Co$_2$Si (dicobalt silicide) (space group Pnma), atomic site-swapping disorder, long-range order parameter 0.74, where 1 is ordered and 0 random, begun with parallel moments by DFT-PBEsol -> d$_{min}$(Si–Si) 2.35 Å, d$_{min}$(Si–Co) 2.18 Å, d$_{min}$(Co–Co) 2.25 Å